Computed values

| Formula | Space group | System | Theory | Result |
|---|---|---|---|---|
| WMo2Cr intermetallic | P4mm, no. 99 | (110) surface plane, 4.3-Å-thick slab | HLE17 | density of states within about 0.2 eV of the Fermi energy 1.147 states/eV per atom |
| yttrium scandium gallium oxide YSc2GaO | Cmcm, no. 63 | - | LDA | density of states within about 0.4 eV of the Fermi energy 0.777 states/eV per atom |